First-principles data

Compound, System, Method, Remark, log10(k/s⁻¹) from the adsorbed state at 100 °C, log10(k/s⁻¹) from the adsorbed state at 200 °C, log10(k/s⁻¹) from the adsorbed state at 300 °C, log10(k/s⁻¹) from the adsorbed state at 400 °C
β-Si3N4(0001) with 6.0 NH2 and 6.0 NH per nm², "reaction N-H* + Ge(OMe)4 → N-Ge(OMe)3* + MeOH (first ligand exchange), 1.50 nm² cell", transition-state theory on r²SCAN+rVV10, this method missed its lab check on barriers, 6.5, 7.9, 8.8, 9.5